Computed values

2H-MoTe2 (space group P63/mmc), +0.75% biaxial strain in the (11-20) plane by HSE06 hybrid DFT (remark: doubtful) -> orientationally averaged effective hole mass (harmonic average) 1.203 m0
MgGeAs2 (space group I-42d), +2.4% biaxial strain in the (100) plane, other dimensions held by GLLB-SC -> orientationally averaged effective hole mass (harmonic average) 0.196 m0
stibnite diantimony trisulfide (space group Pnma) by r2SCAN+rVV10 -> orientationally averaged effective hole mass (harmonic average) 0.701 m0
rhombohedral GaInMgO4 (space group R3m) by optB88-vdW (remark: doubtful) -> orientationally averaged effective hole mass (harmonic average) 2.921 m0
monoclinic InSbTe2 (space group C2/m) by MS2 (remark: doubtful) -> orientationally averaged effective hole mass (harmonic average) 0.400 m0
monoclinic Cd3Te7Zn4 (space group Cm) by DFT (PBEsol) -> orientationally averaged effective hole mass (harmonic average) 0.175 m0, Voigt–Reuss–Hill shear modulus 19.05 GPa, Young's modulus (Voigt–Reuss–Hill average) 50.22 GPa, Poisson's ratio (Voigt–Reuss–Hill average) 0.318, aggregate compressional wave velocity V_P 3.505 km/s
orthorhombic Cs2Li2NiPdSe4 (space group Pmm2) by r2SCAN+rVV10 (remark: doubtful) -> orientationally averaged effective hole mass (harmonic average) 1.852 m0
tetragonal ordered AlP0.2As0.4Sb0.4 (space group I-4m2) by WC -> orientationally averaged effective hole mass (harmonic average) 0.214 m0
triclinic As4O7S (space group P-1) by rev-vdW-DF2 -> orientationally averaged effective hole mass (harmonic average) 1.679 m0
monoclinic Bi3O16SbV4 (space group P2), ε_biax = +1.6% in the (100) plane, all other strains zero by r2SCAN meta-GGA (remark: doubtful) -> orientationally averaged effective hole mass (harmonic average) 1.401 m0
wurtzite magnesium telluride (space group P6_3mc) by DFT (PBEsol) -> orientationally averaged effective hole mass (harmonic average) 0.443 m0
monoclinic digallium tetrabromide (space group C2/m), pressure: 6 GPa by SOGGA11 -> orientationally averaged effective hole mass (harmonic average) 0.670 m0, median optical transition energy 6.638 eV
orthorhombic ordered Cs0.5Rb1.5PBr5 (space group Pmm2) by DFT (PBEsol) -> orientationally averaged effective hole mass (harmonic average) 1.699 m0, Voigt–Reuss–Hill shear modulus 6.29 GPa, Young's modulus (Voigt–Reuss–Hill average) 15.89 GPa, Poisson's ratio (Voigt–Reuss–Hill average) 0.262, aggregate compressional wave velocity V_P 2.300 km/s
Hf2CN4 (space group P-3m1), +2% biaxial strain in the (0001) plane by SCAN+rVV10 -> orientationally averaged effective hole mass (harmonic average) 1.080 m0, total energy per atom referenced to zero strain 8.971 meV per atom, average in-plane stress (tensile positive) 6.154 GPa
orthorhombic Ca2Ga2O5 (space group Ima2), ε_biax = +2% in the (001) plane by rSCAN (remark: doubtful) -> orientationally averaged effective hole mass (harmonic average) 1.057 m0
monoclinic YPS (space group P2_1/m), shear strain of +4.5% between the [001] and [010] directions by r2SCAN meta-GGA (remark: doubtful) -> orientationally averaged effective hole mass (harmonic average) 4.596 m0
monoclinic AlCdCuS3 (space group Cm) by DFT (PBEsol) (remark: doubtful) -> orientationally averaged effective hole mass (harmonic average) 0.450 m0
LuSb2O4Cl (space group P4/mmm) by r2SCAN+SOC -> orientationally averaged effective hole mass (harmonic average) 0.744 m0
SrPbSn2O6 (space group I-42m) by DFT (PBEsol) -> orientationally averaged effective hole mass (harmonic average) 1.342 m0, median optical transition energy 6.673 eV
alpha-diarsenic tritelluride (space group C2/m), +3% [001] uniaxial strain, lateral dimensions fixed by rev-vdW-DF2 -> orientationally averaged effective hole mass (harmonic average) 0.151 m0, total energy per atom referenced to zero strain 3.474 meV per atom, σ (uniaxial, tension positive) 1.284 GPa [experiment: unstrained As2Te3 (C2/m): hole mass = 0.5 m_e]
CB4Cl6O (space group R3m), at 0.5 GPa by MS-B86bl (remark: doubtful) -> orientationally averaged effective hole mass (harmonic average) 7.449 m0
monoclinic AgAlGeS4 (space group C2) by DFT (PBEsol) -> orientationally averaged effective hole mass (harmonic average) 2.118 m0
Al3Sc2In2N7 (space group I4/mmm), +1.5% biaxial strain in the (001) plane, other dimensions held by r2SCAN meta-GGA -> orientationally averaged effective hole mass (harmonic average) 0.595 m0, total energy per atom referenced to zero strain 6.455 meV per atom, average in-plane stress (tensile positive) 6.604 GPa
InAl4P4N (space group Imm2) by SOGGA11 (remark: doubtful) -> orientationally averaged effective hole mass (harmonic average) 0.383 m0
monoclinic Se7Si2Y2 (space group C2/m) by MGGAC -> orientationally averaged effective hole mass (harmonic average) 0.709 m0
tetragonal tetraiodogermane (space group I-42m), pressure: 6 GPa by r2SCAN+D3(BJ) (remark: doubtful) -> orientationally averaged effective hole mass (harmonic average) 0.415 m0
monoclinic H7N3O3Sn (space group P2_1/c) by TM -> orientationally averaged effective hole mass (harmonic average) 3.394 m0
tetragonal LiLuO2 (space group I4_1/amd), ε_biax = +0.75% in the (110) plane by TASK -> orientationally averaged effective hole mass (harmonic average) 1.134 m0
monoclinic ordered Hf0.25Zr0.75Se3 (space group Cm), uniaxial strain ∥ [010]: +3% by rVV10 -> orientationally averaged effective hole mass (harmonic average) 0.459 m0, total energy per atom referenced to zero strain 7.220 meV per atom, σ (uniaxial, tension positive) 3.061 GPa
C28H14O6 (space group P21/c) by r2SCAN meta-GGA -> orientationally averaged effective hole mass (harmonic average) 2.820 m0
triclinic C5H16N2O10P2 (space group P-1), pressure: 0.5 GPa by DFT-LDA (remark: doubtful) -> orientationally averaged effective hole mass (harmonic average) 7.542 m0
cubic spinel zinc gallium oxide by SCAN -> orientationally averaged effective hole mass (harmonic average) 1.609 m0